First-principles data

- gas-phase reaction Zr(NH2)(OMe)3 → Zr(NH2)(OMe)2 + OMe: a collision-limit estimate on ωB97M(2)//PBE0-D3(BJ) (remark: not checked against measurements) log10 of an upper bound on the high-pressure rate constant in s⁻¹ at 200 °C -33.1, log10 of an upper bound on the high-pressure rate constant in s⁻¹ at 300 °C -24.0, log10 of an upper bound on the high-pressure rate constant in s⁻¹ at 400 °C -17.6
- gas-phase reaction GaH2Me → GaHMe + H: a collision-limit estimate on ωB97M-V//PBE0-D3(BJ) (remark: not checked against measurements) log10 of an upper bound on the high-pressure rate constant in s⁻¹ at 200 °C -20.4, log10 of an upper bound on the high-pressure rate constant in s⁻¹ at 300 °C -13.9, log10 of an upper bound on the high-pressure rate constant in s⁻¹ at 400 °C -9.3
- gas-phase reaction B(SiCl3)Cl2 → BCl2 + SiCl3: a collision-limit estimate on ωB97M(2)//PBE0-D3(BJ) (remark: not checked against measurements) log10 of an upper bound on the high-pressure rate constant in s⁻¹ at 200 °C -21.5, log10 of an upper bound on the high-pressure rate constant in s⁻¹ at 300 °C -14.4, log10 of an upper bound on the high-pressure rate constant in s⁻¹ at 400 °C -9.4
- gas-phase reaction W(CO)5(NH3) → W(CO)5 + NH3: a collision-limit estimate on ωB97M(2)//PBE0-D3(BJ) (remark: not checked against measurements) log10 of an upper bound on the high-pressure rate constant in s⁻¹ at 200 °C 1.4, log10 of an upper bound on the high-pressure rate constant in s⁻¹ at 300 °C 4.1, log10 of an upper bound on the high-pressure rate constant in s⁻¹ at 400 °C 6.0